compound & symmetry & case & method & remark & result \\
\hline
AlN & P63mc & S on N's site at the inversion domain boundary of the type IDB* on (10-10), charge +1 & HSE06 on r2SCAN geometries & not checked against measurements & E_seg at the site nearest the fault plane, negative for binding 0.078 eV; minimum segregation energy among sites near the fault, negative if attractive -0.072 eV \\
the gas-phase ligand exchange GeCl4 + Al(CH3)3 → GeCl3CH3 + Al(CH3)2Cl & - & - & ωB97M-V//ωB97X-D3(BJ) & not checked against measurements & Δ_rH(298 K) -123.3 kJ/mol; reaction free energy ΔG at 100 °C and 1 bar -129.4 kJ/mol; reaction free energy ΔG at 200 °C and 1 bar -131.3 kJ/mol; reaction free energy ΔG at 300 °C and 1 bar -133.1 kJ/mol; reaction free energy ΔG at 400 °C and 1 bar -135.0 kJ/mol \\
gaseous HfCpH3 & - & name: (cyclopentadienyl)trihydridohafnium & ωB97M-V without VV10//ωB97X-D3(BJ) & not checked against measurements & average static electronic dipole polarizability 14.3 Å3 \\
h-BN & P6_3/mmc & fluorine-on-nitrogen substitution & DD-RSH-CAM & - & most positive stable charge state 2 e; lowest value of q among the stable charge states -1 e \\